First-principles data

formula & space group & case & functional & remark & result \\
\hline
GeSSe & P3m1 & - & LDA & without LO-TO splitting & highest-frequency Γ mode without LO–TO splitting 354 cm-1 \\
NaNbO3 & R3c & - & GGA-PBEsol & - & mean clamped-ion dielectric constant 5.416; long-wavelength index of refraction (isotropic average) 2.327; ne − no -0.066 \\
LuZrPt2Au2 & Cm & - & r²SCAN & - & calculated band-gap energy 0.00 eV \\
GeScBiTe4 & I-4m2 & - & PET-OMAD-S (machine-learned potential) & doubtful: the cell and its end members may not have kept one structure & ΔE_mix vs. I-4m2 GeSc2Te4 and I-4m2 GeBi2Te4 29.16 meV/atom \\
ScInN2 & - & (010) surface slab, roughly 8 Å in thickness, a {110} face of the cubic parent, outermost scandium substituted with aluminum & r²SCAN & - & work function φ 5.02 eV \\
SnGe2S3 & P3m1 & (11-20) surface, film 3.8 angstroms in thickness & HSE & - & E_vac − E_CBM 3.59 eV \\
TaNbCN & P3m1 & - & TPSS & doubtful: it includes the strain energy of another functional's geometry & ΔE_mix vs. P-6m2 TaNbN2 and P-6m2 TaNbC2 -31.33 meV/atom \\
In2SiS & R3m & (11-20) surface, film 8.5 angstroms in thickness & LDA & - & E_vac − E_VBM 5.03 eV \\